r2SCAN gives Sr2HfSnO6 (space group I4/m) a mean electron effective mass of 0.39 m_e. PBE gives CaS (space group Fm-3m, no. 225) (at the lattice parameters of CaSe) a mean electron effective mass of 0.48 m_e.